Simulation summary

Calculations on C2H4* → 2 CH2* on Ir(211) with harmonic transition-state theory on optB88-vdW//rev-vdW-DF2 (remark: the same calculation in rev-vdW-DF2 missed its lab check on barriers) yield a log10 kf(200 °C) in s⁻¹ of 2.1, a log10 kf(300 °C) in s⁻¹ of 4.1, a log10 kf(400 °C) in s⁻¹ of 5.5, a base-10 logarithm of the per-site reverse rate constant in s⁻¹ at 300 °C and unit coverages of 1.5 and a log10 of the reaction probability per incident gas molecule at 300 °C of 0.0.
With harmonic transition-state theory on r2SCAN+rVV10//rev-vdW-DF2, we obtain for formation of cyclo[CCH(O)CHCHCH]* and H* from cyclo[CH(O)CHCHCHCH]* on the Rh(211) facet (remark: the same calculation in rev-vdW-DF2 missed its lab check on barriers; the slab's lower magnetic state isn't used) a log10 kf(200 °C) in s⁻¹ of 8.9, a log10 kf(300 °C) in s⁻¹ of 9.6, a log10 kf(400 °C) in s⁻¹ of 10.1 and a base-10 logarithm of the per-site reverse rate constant in s⁻¹ at 300 °C and unit coverages of 7.2.
Calculations on the reaction CH3CHCH* → CH3CCH* + H* on Mo(111) with harmonic transition-state theory on rev-vdW-DF2 (remark: this method missed its lab check on barriers) yield a log10 kf(200 °C) in s⁻¹ of 10.8, a log10 kf(300 °C) in s⁻¹ of 11.2, a log10 kf(400 °C) in s⁻¹ of 11.6 and a base-10 logarithm of the per-site reverse rate constant in s⁻¹ at 300 °C and unit coverages of 4.2.
Calculations on the reaction Ru(CH2CHCHCH2)(PhEt)* → Ru(PhEt)* + CH2CHCHCH2* on Ru(0001) (PhEt: ethylbenzene) with harmonic transition-state theory on RPBE//rev-vdW-DF2 (remark: DFT didn't follow the whole path) yield a log10 kf(200 °C) in s⁻¹ of 4.1, a log10 kf(300 °C) in s⁻¹ of 5.6, a log10 kf(400 °C) in s⁻¹ of 6.6, a base-10 logarithm of the per-site reverse rate constant in s⁻¹ at 300 °C and unit coverages of -6.6 and a log10 of the reaction probability per incident gas molecule at 300 °C of -9.0.
Calculations on Mo(NH2)F4* → Mo(NH)F4* + H* on the Mo/N-terminated β-Mo2N(001) surface with harmonic transition-state theory on RPBE//rev-vdW-DF2 yield a log10 kf(200 °C) in s⁻¹ of 0.6, a log10 kf(300 °C) in s⁻¹ of 2.8, a log10 kf(400 °C) in s⁻¹ of 4.3 and a base-10 logarithm of the per-site reverse rate constant in s⁻¹ at 300 °C and unit coverages of 1.7.
Calculations on the reaction (Cp)* → cyclo[CCHCHCHCH]* + H* on Al-terminated θ-CuAl2(001) with harmonic transition-state theory on optB88-vdW//rev-vdW-DF2 (remark: the same calculation in rev-vdW-DF2 missed its lab check on barriers; a much lower path may exist) yield a log10 kf(200 °C) in s⁻¹ of -0.6, a log10 kf(300 °C) in s⁻¹ of 1.6, a log10 kf(400 °C) in s⁻¹ of 3.1 and a base-10 logarithm of the per-site reverse rate constant in s⁻¹ at 300 °C and unit coverages of 0.7.
With harmonic transition-state theory on rev-vdW-DF2, we obtain for CH3N(C)CHCH(ads) → CH3N(C)CHC(ads) + H(ads) on CoAl(110) with mixed Al/Co termination (remark: this method missed its lab check on barriers; the program warned about an electronic state) a log10 kf(200 °C) in s⁻¹ of 11.7, a log10 kf(300 °C) in s⁻¹ of 12.0, a log10 kf(400 °C) in s⁻¹ of 12.3 and a base-10 logarithm of the per-site reverse rate constant in s⁻¹ at 300 °C and unit coverages of 7.6.
Calculations on the reaction cyclo[CCHCHCHCH]* → CHCHCHCHC* on Si-terminated tetragonal MoSi2(112) with harmonic transition-state theory on r2SCAN+rVV10//rev-vdW-DF2 (remark: the same calculation in rev-vdW-DF2 missed its lab check on barriers; the barrier may be too low, as DFT didn't follow the whole path) yield a log10 kf(200 °C) in s⁻¹ of 5.2, a log10 kf(300 °C) in s⁻¹ of 6.6 and a log10 kf(400 °C) in s⁻¹ of 7.5.
With harmonic transition-state theory on optB88-vdW//rev-vdW-DF2, we obtain for the loss of one Cl atom from adsorbed SiH2Cl2 to the W(110) surface, leaving SiH2Cl* and Cl* (remark: the same calculation in rev-vdW-DF2 missed its lab check on barriers; it probably has a faster way to split) a log10 kf(200 °C) in s⁻¹ of 12.5, a log10 kf(300 °C) in s⁻¹ of 12.6, a log10 kf(400 °C) in s⁻¹ of 12.6, a base-10 logarithm of the per-site reverse rate constant in s⁻¹ at 300 °C and unit coverages of 5.8 and a log10 of the reaction probability per incident gas molecule at 300 °C of 0.0.
Calculations on the elementary step *HCN → *CH + *N on the Hf/N-terminated (100) facet of HfN with harmonic transition-state theory on RPBE//rev-vdW-DF2 (remark: the program warned about an electronic state; a much lower path may exist) yield a log10 kf(200 °C) in s⁻¹ of -16.2, a log10 kf(300 °C) in s⁻¹ of -11.1, a log10 kf(400 °C) in s⁻¹ of -7.6, a base-10 logarithm of the per-site reverse rate constant in s⁻¹ at 300 °C and unit coverages of 6.7 and a log10 of the reaction probability per incident gas molecule at 300 °C of -16.9.
With harmonic transition-state theory on r2SCAN+rVV10//rev-vdW-DF2, we obtain for SiCl3F* -> SiCl2F* + Cl* on IrSi(011) with Si termination, in the b < a < c setting (remark: the same calculation in rev-vdW-DF2 missed its lab check on barriers) a log10 kf(200 °C) in s⁻¹ of 4.8, a log10 kf(300 °C) in s⁻¹ of 6.1, a log10 kf(400 °C) in s⁻¹ of 7.0, a base-10 logarithm of the per-site reverse rate constant in s⁻¹ at 300 °C and unit coverages of -10.1 and a log10 of the reaction probability per incident gas molecule at 300 °C of -5.9.
With harmonic transition-state theory on optB88-vdW//rev-vdW-DF2, we obtain for CH3CN(ads) → CH2CN(ads) + H(ads) on NiSi(111) with mixed Ni/Si termination (remark: the same calculation in rev-vdW-DF2 missed its lab check on barriers) a log10 kf(200 °C) in s⁻¹ of 1.6, a log10 kf(300 °C) in s⁻¹ of 3.5, a log10 kf(400 °C) in s⁻¹ of 4.9, a base-10 logarithm of the per-site reverse rate constant in s⁻¹ at 300 °C and unit coverages of 2.0 and a log10 of the reaction probability per incident gas molecule at 300 °C of 0.0.
Calculations on the reaction SiClN(CH3)2* → SiN(CH3)2* + Cl* on Si-terminated ZrSi2(021) (axes c < a < b) with harmonic transition-state theory on rev-vdW-DF2 (remark: this method missed its lab check on barriers; the barrier may be too low, as DFT didn't follow the whole path) yield a log10 kf(200 °C) in s⁻¹ of 12.0, a log10 kf(300 °C) in s⁻¹ of 12.4, a log10 kf(400 °C) in s⁻¹ of 12.6 and a base-10 logarithm of the per-site reverse rate constant in s⁻¹ at 300 °C and unit coverages of 3.7.
With harmonic transition-state theory on r2SCAN+rVV10//rev-vdW-DF2, we obtain for the reaction SiBrCl2* → SiCl2* + Br* on Si-terminated TaSi2(10-12) (remark: the same calculation in rev-vdW-DF2 missed its lab check on barriers) a log10 kf(200 °C) in s⁻¹ of 10.8, a log10 kf(300 °C) in s⁻¹ of 11.1, a log10 kf(400 °C) in s⁻¹ of 11.4 and a base-10 logarithm of the per-site reverse rate constant in s⁻¹ at 300 °C and unit coverages of 7.4.
With harmonic transition-state theory on rev-vdW-DF2, we obtain for loss of iodine to the surface, cyclo[CH(SiI2)CHCHCHCH]* → cyclo[CH(SiI)CHCHCHCH]* + I*, on Si-terminated C54-TiSi2(111) (remark: this method missed its lab check on barriers) a log10 kf(200 °C) in s⁻¹ of 11.1, a log10 kf(300 °C) in s⁻¹ of 11.3, a log10 kf(400 °C) in s⁻¹ of 11.5 and a base-10 logarithm of the per-site reverse rate constant in s⁻¹ at 300 °C and unit coverages of 10.0.
Calculations on CH3NH* -> CH3N* + H* on PtSi(011) with Si termination, in the b < a < c setting with harmonic transition-state theory on RPBE//rev-vdW-DF2 yield a log10 kf(200 °C) in s⁻¹ of -5.5, a log10 kf(300 °C) in s⁻¹ of -2.3 and a log10 kf(400 °C) in s⁻¹ of -0.1.
Calculations on scission of surface-bound CCCC into surface-bound CCC and a carbon adatom on the Si termination of Mo3Si(110) with harmonic transition-state theory on RPBE//rev-vdW-DF2 yield a log10 kf(200 °C) in s⁻¹ of -3.6, a log10 kf(300 °C) in s⁻¹ of -0.6, a log10 kf(400 °C) in s⁻¹ of 1.6 and a base-10 logarithm of the per-site reverse rate constant in s⁻¹ at 300 °C and unit coverages of 7.3.
Calculations on *SiClF → *SiF + *Cl on Mo5Si3(110) (Si-terminated) with harmonic transition-state theory on RPBE//rev-vdW-DF2 yield a log10 kf(200 °C) in s⁻¹ of 2.2, a log10 kf(300 °C) in s⁻¹ of 4.0, a log10 kf(400 °C) in s⁻¹ of 5.3 and a base-10 logarithm of the per-site reverse rate constant in s⁻¹ at 300 °C and unit coverages of 3.4.
Calculations on the reaction dmap* + H2O* → Hdmap* + OH* on Ni(111) (Hdmap: 1-dimethylamino-2-propanol, dmap: 1-dimethylamino-2-propoxide) with harmonic transition-state theory on RPBE//rev-vdW-DF2 yield a log10 of the forward rate constant in site⁻¹ s⁻¹ at 200 °C and unit coverages of 7.0, a log10 of the forward rate constant in site⁻¹ s⁻¹ at 300 °C and unit coverages of 7.7, a log10 of the forward rate constant in site⁻¹ s⁻¹ at 400 °C and unit coverages of 8.2 and a base-10 logarithm of the per-site reverse rate constant in s⁻¹ at 300 °C and unit coverages of 10.3.
Calculations on the reaction H2* → 2 H* on Al-terminated γ-TiAl(110) with harmonic transition-state theory on rev-vdW-DF2 (remark: this method missed its lab check on barriers; a lower path, on which other bonds change too, may exist) yield a log10 kf(200 °C) in s⁻¹ of 1.4, a log10 kf(300 °C) in s⁻¹ of 2.8, a log10 kf(400 °C) in s⁻¹ of 3.8, a base-10 logarithm of the per-site reverse rate constant in s⁻¹ at 300 °C and unit coverages of -3.4 and a log10 of the reaction probability per incident gas molecule at 300 °C of -8.8.
With harmonic transition-state theory on optB88-vdW//rev-vdW-DF2, we obtain for SiF2I* dissociation to SiF2* + I* on Ni-terminated δ-Ni2Si(100) (cell axes ordered b < a < c) (remark: the same calculation in rev-vdW-DF2 missed its lab check on barriers; a bond is so stretched that an adsorbate may be little more than its pieces) a log10 kf(200 °C) in s⁻¹ of 10.6, a log10 kf(300 °C) in s⁻¹ of 10.9 and a log10 kf(400 °C) in s⁻¹ of 11.2.
Calculations on Ta(NH)I4* + H* → Ta(NH)I3* + HI* on the N-terminated ε-TaN(10-11) surface with harmonic transition-state theory on rev-vdW-DF2 (remark: this method missed its lab check on barriers; a much lower path may exist; a reactant or product has no intact minimum) yield a log10 of the forward rate constant in site⁻¹ s⁻¹ at 200 °C and unit coverages of -16.4, a log10 of the forward rate constant in site⁻¹ s⁻¹ at 300 °C and unit coverages of -11.2 and a log10 of the forward rate constant in site⁻¹ s⁻¹ at 400 °C and unit coverages of -7.4.
Calculations on the reaction Rh(Me-amd)* → Rh* + Me-amd* on Si-terminated MnP-type RhSi(011) (axes b < a < c) (Me-amd: N,N'-dimethylacetamidinate) with harmonic transition-state theory on r2SCAN+rVV10//rev-vdW-DF2 (remark: the same calculation in rev-vdW-DF2 missed its lab check on barriers) yield a log10 kf(200 °C) in s⁻¹ of 4.4, a log10 kf(300 °C) in s⁻¹ of 5.8, a log10 kf(400 °C) in s⁻¹ of 6.7 and a base-10 logarithm of the per-site reverse rate constant in s⁻¹ at 300 °C and unit coverages of 9.1.
With harmonic transition-state theory on r2SCAN+rVV10//rev-vdW-DF2, we obtain for *CH3NH → *CH2NH + *H on Al3Ti(110) (Al-terminated) (remark: the same calculation in rev-vdW-DF2 missed its lab check on barriers) a log10 kf(200 °C) in s⁻¹ of -2.3, a log10 kf(300 °C) in s⁻¹ of 0.2, a log10 kf(400 °C) in s⁻¹ of 2.1 and a base-10 logarithm of the per-site reverse rate constant in s⁻¹ at 300 °C and unit coverages of 8.0.
With harmonic transition-state theory on rev-vdW-DF2, we obtain for the reaction acac* → CH3C(O)CC(CH3)O* + H* on Al/Rh-terminated RhAl(110) (acac: acetylacetonate) (remark: this method missed its lab check on barriers) a log10 kf(200 °C) in s⁻¹ of 10.0, a log10 kf(300 °C) in s⁻¹ of 10.7, a log10 kf(400 °C) in s⁻¹ of 11.2 and a base-10 logarithm of the per-site reverse rate constant in s⁻¹ at 300 °C and unit coverages of 7.2.
With harmonic transition-state theory on optB88-vdW//rev-vdW-DF2, we obtain for the reaction HF* → F* + H* on Al-terminated Al3Ta(110) (remark: the same calculation in rev-vdW-DF2 missed its lab check on barriers) a log10 kf(200 °C) in s⁻¹ of 11.4, a log10 kf(300 °C) in s⁻¹ of 11.4, a log10 kf(400 °C) in s⁻¹ of 11.4, a base-10 logarithm of the per-site reverse rate constant in s⁻¹ at 300 °C and unit coverages of -0.1 and a log10 of the reaction probability per incident gas molecule at 300 °C of -0.2.
Calculations on the reaction COOH* → CO2* + H* on N/Ti-terminated TiN(100) with harmonic transition-state theory on r2SCAN+rVV10//rev-vdW-DF2 (remark: the same calculation in rev-vdW-DF2 missed its lab check on barriers) yield a log10 kf(200 °C) in s⁻¹ of 1.9, a log10 kf(300 °C) in s⁻¹ of 3.6, a log10 kf(400 °C) in s⁻¹ of 4.9 and a base-10 logarithm of the per-site reverse rate constant in s⁻¹ at 300 °C and unit coverages of 1.9.
With harmonic transition-state theory on r2SCAN+rVV10//rev-vdW-DF2, we obtain for dissociation of adsorbed WO2I into WO2* and I* on Si-terminated t-WSi2(112) (tetragonal) (remark: the same calculation in rev-vdW-DF2 missed its lab check on barriers) a log10 kf(200 °C) in s⁻¹ of 10.3, a log10 kf(300 °C) in s⁻¹ of 10.7 and a log10 kf(400 °C) in s⁻¹ of 10.9.